DFT results

monoclinic HfO2, Nb on the Hf site, charge -1, spin 1, about C1 symmetry, nucleus: Hf with 7 O at 2.06 to 2.25 Å, 3.38 Å from the atom with the most spin; HSE06 hybrid DFT (remark: hardly checked against measurements for such a metal; the isotropic part lacks core polarization); isotropic hyperfine coupling constant of ¹⁷⁷Hf: 3.32 MHz; axial part (A∥ − A_iso)/2 of the ¹⁷⁷Hf hyperfine tensor: 0.19 MHz
amorphous form of InGaZnO4, Zn atom (bonded to 4 O; 2.71 Å from the defect) at interstitial H (charge -1; as a hydroxyl; nearest metals Ga at 2.3 Å, Ga at 2.4 Å, Ga at 2.7 Å, Zn at 2.7 Å and Zn at 2.7 Å); HSE06 on r2SCAN geometries (remark: such values missed their lab check; a learned potential made the glass; the structure isn't a minimum in HSE06; it may ionize in a larger cell; metals trap two of the electrons, and in HSE06 such forms are almost never as stable as charge +1; includes a lasting rearrangement of the glass); electric quadrupole interaction constant C_Q(⁶⁷Zn): 27.8 MHz
Ni(CH3N(CH3)CH2CHN(CH3)CH3)* → Ni* + CH3N(CH3)CH2CHN(CH3)CH3* on the Si-terminated NiSi2(111) surface; r2SCAN+rVV10//rev-vdW-DF2 (remark: this method puts whole depositions too far uphill); reaction energy with each species adsorbed separately: 0.19 eV
Mo native oxide, modeled as a-MoO3 with 4.1 OH/nm², reaction Ru(EtCp)(NC4H4) → RuC11H13N(H)* (in which the surface's O-H bond parts, with what it took from the surface in brackets; Ru(EtCp)(NC4H4) = (ethylcyclopentadienyl)(pyrrolyl)ruthenium), 1.46 nm² cell, gas at 10 Pa; transition-state theory on r2SCAN+rVV10 (remark: this method missed its lab check on sticking probabilities; a higher saddle may lie on the way; no saddle was found; one patch of a glass that a learned potential made; the product can fall back, so it assumes a further step that takes 1 s); log10 of the net rate per site in s⁻¹ at 150 °C, ignoring competing reactions: 4.2; log10 of the net rate per site in s⁻¹ at 250 °C, ignoring competing reactions: 1.6; log10 of the net rate per site in s⁻¹ at 350 °C, ignoring competing reactions: -1.1; log10 of the net rate per site in s⁻¹ at 450 °C, ignoring competing reactions: -2.9
gaseous In(OH), name: hydroxoindium; ωB97M-V//ωB97X-D3(BJ); In 5s character of the orbital vacated on vertical ionization: 44 %; O 2p character of the orbital vacated on vertical ionization: 41 %; In 5p character of the orbital vacated on vertical ionization: 10 %; root-mean-square (RMS) radius of the orbital from which the electron is removed in vertical ionization: 1.8 Å
Si36O75H6 model of amorphous SiO2 with a 1:6 OH-to-Si ratio, reaction Si-OH + H2 → Si-H + H2O of one molecule with one Si-OH bond, at one 1.62 Å bond picked as typical, with the attacked Si bonded to 4 O, and the leaving O to 1 H and 1 Si at an angle of 124° to the bond, at the transition state; r2SCAN+rVV10 (remark: the glass is a bond-switching model); Bader atomic charge Q of the attacked silicon centre: 3.21 e; partial charge (Bader) on the leaving O: -1.36 e; atoms-in-molecules (AIM) net charge of the molecule's attacking hydrogen: -0.56 e; transferred-H Bader charge: 0.53 e
5-layer stack of WSe2 in AbA CaC AbA CaC AcA stacking, sites lettered from the bottom, anions in capitals; r2SCAN+rVV10; distance between neighboring atomic planes at the interface of layers 1 and 2 from the bottom: 3.279 Å; distance between neighboring atomic planes at the interface of layers 2 and 3 from the bottom: 3.272 Å; distance between neighboring atomic planes at the interface of layers 3 and 4 from the bottom: 3.272 Å; distance between neighboring atomic planes at the interface of layers 4 and 5 from the bottom: 3.266 Å
isolated neutral Fe–Y diatomic system, lowest electronic state found, relative to the separate atoms; scalar-relativistic LDA (remark: not checked against measurements); V(r = 0.6 Å): 918.6 eV; V(r = 0.7 Å): 522.8 eV; V(r = 0.8 Å): 289.4 eV; V(r = 0.9 Å): 163.6 eV; V(r = 1 Å): 94.08 eV; V(r = 1.1 Å): 53.93 eV
Si(001)-(2×1):Cl surface, apart from the reacting sites, reaction Si4H10(g) → Si2H5* + Si2H5* (dissociative adsorption) at the two atoms of one dimer (bare Si and bare Si), 2.36 nm² cell; transition-state theory on r2SCAN+rVV10 (remark: this method missed its lab check on barriers; a lower path may exist); log10 k (s⁻¹) for barrier crossing from the adsorbed state, 800 °C: 9.5; log10 k (s⁻¹) for barrier crossing from the adsorbed state, 1000 °C: 10.0
Mo(OH)Cl4_ads on molybdenum (110); rev-vdW-DF2 (remark: some starts fell apart, so it may be short-lived); shortest bond between an Mo atom of the adsorbate and an Mo atom of the surface: 2.50 Å; d_min(Cl–Mo), adsorbate Cl to surface Mo: 2.50 Å; d_min(O–Mo), adsorbate O to surface Mo: 2.21 Å; maximum Mo-Cl bond length within the adsorbate: 2.65 Å; d_Mo–O of the adsorbed species: 2.18 Å; d_O–H of the adsorbed species: 0.98 Å
oxygen vacancy with 2 incorporated hydrogen atoms near the interface of amorphous Al2O3 on amorphous In3GaZn2O8, 2.6 Å into the amorphous In3GaZn2O8 from interface 1; TASK (remark: one site in one model; shallow levels aren't counted; the passivant doesn't stay bonded at the defect; the defect moves or rebonds away from this site; includes a wider rearrangement of the stack); stable charge state at the VBM of amorphous In3GaZn2O8: 4 e; q at EF = E_CBM of amorphous In3GaZn2O8: 2 e
O dangling bond (backed by one Ge) near the interface of GeO2 on Ge(001), 5.0 Å into the amorphous GeO2 from interface 2; HSE06 hybrid DFT (remark: one site in one model; one charge is only metastable; this method missed its lab check); Et − Ev (0/-1), Ge: -0.09 eV; EC − Et (0/-1, Ge): 0.76 eV; E(0/-1) − EV, with EV of amorphous GeO2: 3.22 eV; energy from the 0/-1 transition level up to the amorphous GeO2 CBM: 1.96 eV
Cu_4/β-Mo2N(001) (bare surface), unreacted with the surface; r2SCAN+rVV10 (remark: this method missed its lab check; the slab's magnetism may be an artefact; the heaped form may be barely stable, or a saddle); energy of the heaped or upright form less the flat-lying form: 1.59 eV
TiN(100) (clean surface), reaction Mo(cht)(CO)3 → Mo(cht)(CO)2* + CO* (Mo(cht)(CO)3 = tricarbonyl(cycloheptatriene)molybdenum), 1.16 nm² cell, gas at 10 Pa; transition-state theory on optB88-vdW//r2SCAN+rVV10 (remark: r2SCAN+rVV10 missed its lab check on sticking probabilities; the adsorbed molecule has a nearly broken bond); Arrhenius activation energy for reaction from the adsorbed state (250 °C): 1.23 eV; log10 of the forward rate constant from the adsorbed state (s⁻¹) at 250 °C: 0.4; log10(r_fwd / s⁻¹) per site at 250 °C, reverse reaction neglected: 0.4
amorphous Ga2O3 containing an O_i defect, at a site where it rests at charge 0 as a peroxide ion, with O bonded to Ga at 1.92 Å, Ga at 2.08 Å, and O bonded to Ga at 1.89 Å, Ga at 2.10 Å; r2SCAN meta-GGA (remark: a learned potential made the glass; not checked against measurements, and a related check on crystals missed; a single hole may be bound too weakly; one site in one model; includes a lasting rearrangement of the glass); correlation energy U including structural relaxation: -0.16 eV
amorphous In-Ga-Zn oxide (In:Ga:Zn = 2:1:1), O atom (bonded to 2 In and 2 Zn; 3.82 Å from the defect) at interstitial H (charge +1; as a hydroxyl; nearest metals Zn at 2.2 Å, Ga at 2.4 Å, Zn at 2.4 Å, In at 2.6 Å and In at 2.8 Å); HSE06 on r2SCAN geometries (remark: such values missed their lab check; a learned potential made the glass); ¹⁷O quadrupole coupling C_Q (eQV_zz/h): 1.09 MHz
amorphous indium gallium zinc oxide with an atomic ratio of In:Ga:Zn = 1:4:1, In atom (bonded to 6 O; 3.72 Å from the defect) at interstitial H (charge +1; as a hydroxyl; nearest metals Ga at 2.5 Å, Ga at 2.5 Å, Ga at 2.7 Å, Ga at 2.7 Å and Ga at 2.8 Å); HSE06 on r2SCAN geometries (remark: such values missed their lab check, which had only other elements; a learned potential made the glass); C_Q(¹¹⁵In): -259 MHz
Rh(111) with a terrace Cl density of 4.0 per nm², etch step *RhCl2 + *Cl → RhCl3(g) (the Rh is an adatom, and takes Cl from the terrace), 0.99 nm² cell; rev-vdW-DF2//r2SCAN+rVV10 (remark: not checked against measurements; a higher saddle may lie on the way; its electronic state is in doubt; r2SCAN+rVV10's magnetism here may be an artefact; the open-shell product is less sure); overall barrier including desorption (largest rise from any state to a later one): 4.81 eV
gaseous IrHF⁺, triplet, cation of: fluorohydridoiridium; PBE0-D3(BJ)//ωB97X-D3(BJ) (remark: the singlet is spin-contaminated, so the true gap is probably about twice this); Eel(S = 0) − Eel(S = 1): 0.32 eV
NO on the bare (001) surface of TiSi2 in the C54 structure, coverage 0.64 per nm², reacted: split into N (on Si and Ti) and O (on Si and Ti), 1 N-O bond opened; optB88-vdW (remark: not checked against measurements; the thin slab distorts; the surface is metastable, as it has a lower form; other products may be lower); reaction energy for chemisorption from the gas, with reaction at the surface (negative = exothermic): -6.69 eV
bare CoSi2(111), ending in a Si-Co-Si trilayer, Si atom (bonded to 2 H, and to Co and Si of the surface) of intact adsorbed SiH2, coverage 0.91 per nm²; RPBE ΔSCF on r2SCAN+rVV10 geometries (remark: its lab check passed, but had no case like this); Fermi-referenced Si 2p3/2 XPS binding energy calibrated to a single measured peak: 99.32 eV; Si 2p3/2 core-level shift with respect to the substrate line: -0.18 eV
rutile polymorph of TiO2, (100) film at -1% biaxial strain, space group Pnnm, the ideal rutile cell's axes; r2SCAN+rVV10 (remark: this method missed its lab check; r2SCAN+rVV10 missed a lab check of how strain shifts anatase's soft mode; undoped rutile TiO2 comes out much too soft); soft-mode frequency ωs in the a direction: 118 1/cm; soft-mode frequency ωs in the b direction: 133 1/cm; soft-mode frequency along the c axis: 137 1/cm; fraction of the a-axis ionic permittivity due to the soft mode: 0.98; soft-mode dielectric strength normalised to the sum over all polar phonons (E ∥ b): 0.98; soft-mode fraction of the ionic dielectric constant along c: 1
bare Al(111), Cl atom (in Cl3Hf; bonded to Hf; one of 3 alike) of the adsorbed product of the step HfCl4 → HfCl3* + Cl*, coverage 0.91 per nm²; RPBE ΔSCF on r2SCAN+rVV10 geometries (remark: its lab check passed, but had no case like this; the product may have lower forms); Fermi-referenced Cl 2p3/2 XPS binding energy calibrated to a single measured peak: 198.81 eV
H-covered In0.5Ga0.5P(001)-2×2, band of the scissor of PH2 bonded to P (one mode per cell) at the reacting site after the step PH3(g) + H* → PH2* + H2(g) (at a surface P atom; with one H on each dimer), 1.3 nm² cell; r2SCAN+rVV10 (remark: not checked against measurements; the product may have lower forms); out-of-plane IR intensity per cell: 6.9 km/mol